Task: estimate the WC result for the (110) face of tetragonal vanadium niobium oxide (VNbO4) in #109 (9.4 Å thick film).
Answer: work function Φ 5.08 eV